Simulation summary

* tetragonal SnPb2GeAs4 [#82]: r2SCAN (remark: without LO-TO splitting) highest Γ-point phonon frequency 253 cm⁻¹
* Sr2Ir2AlSi [P4mm]: MACE-MPA-0 (machine-learned potential) formation energy from the elements -0.64 eV/atom
* SnPt2Se6 [R-3]: r2SCAN+D3(BJ) formation energy from the elements -0.47 eV/atom
* tetragonal CuPb2O4 [#139]: PBEsol (remark: without LO-TO splitting) highest Γ-point phonon frequency 588 cm⁻¹